DFT results

| formula | case | theory | remark | minimum Mo–Mo bond length [angstrom] | longest Mo-Mo bond distance [angstrom] | Mo(surface)-N(adsorbate) bond distance [angstrom] |
|---|---|---|---|---|---|---|
| clean Mo(110) | surface Mo atom (bonded to 10 Mo, and to N of the adsorbate; 0.1 Å above the adsorbate-free surface's top heavy atom; one of 2 alike) beside intact adsorbed SiMe2(NMe2)2, surface coverage 0.89 nm⁻² | r2SCAN+rVV10 | at best metastable, as a reacted form is lower | 2.71 | 3.19 | 2.39 |